Simulation summary

[revPBE] Li4MoFe3P4 (Amm2): density of states N(E) averaged over approximately E_F ± 0.4 eV = 0.483 states/eV per atom, spin polarization near E_F = -29.72 %, largest local magnetic moment (spin contribution) = 1.384 Bohr magnetons
[DFT-LDA] Co3NiSi8 (Pm-3m): density of states N(E) averaged over approximately E_F ± 0.4 eV = 0.294 states/eV per atom
[GGA-PBEsol] ordered Ta0.5Nb0.5N (P-3m1), ordered P-3m1 structure with 25% unlike-atom pairs: density of states N(E) averaged over approximately E_F ± 0.4 eV = 0.190 states/eV per atom
[GGA-PBEsol] Au2CuSn3 (C2/m), +2% strain applied along the [010] axis: density of states N(E) averaged over approximately E_F ± 0.4 eV = 0.354 states/eV per atom, longitudinal stress in uniaxial tension (+) or compression (−) = 0.985 GPa
[optB88-vdW] CaZrRh2In10 (Pmmm), -2.4% strain applied along the [001] axis: density of states N(E) averaged over approximately E_F ± 0.4 eV = 0.423 states/eV per atom, E(ε) − E(0) = 3.503 meV/atom, longitudinal stress in uniaxial tension (+) or compression (−) = -2.059 GPa
[GGA-PBEsol] AuCuSn2 (Imm2), (010)-plane biaxial strain: -1%: density of states N(E) averaged over approximately E_F ± 0.4 eV = 0.344 states/eV per atom, E(ε) − E(0) = 1.967 meV/atom, average of the two in-plane principal stresses (tension taken as positive) = -1.617 GPa
[optB86b-vdW] Sn2HgSe3 (P-3m1): density of states N(E) averaged over approximately E_F ± 0.4 eV = 0.503 states/eV per atom
[vdW-DF2] ordered HfW0.5Mo1.5N3 (P3m1), +1.6% strain applied along the [0001] axis: density of states N(E) averaged over approximately E_F ± 0.4 eV = 0.413 states/eV per atom
[DFT-LDA] ZnMnTe2 (Pmmm): density of states N(E) averaged over approximately E_F ± 0.4 eV = 0.433 states/eV per atom, largest local magnetic moment (spin contribution) = 3.694 Bohr magnetons
[r2SCAN meta-GGA] MoV3O8 (Cm), at 3 GPa: density of states N(E) averaged over approximately E_F ± 0.4 eV = 0.365 states/eV per atom
[r2SCAN meta-GGA] tungsten(IV) sulfide (Pa-3), at 0.5 GPa: density of states N(E) averaged over approximately E_F ± 0.4 eV = 1.004 states/eV per atom
[rev-vdW-DF2] Fe3SSe2 (P4/nmm): density of states N(E) averaged over approximately E_F ± 0.4 eV = 0.719 states/eV per atom, spin polarization near E_F = -2.59 %, largest local magnetic moment (spin contribution) = 0.094 Bohr magnetons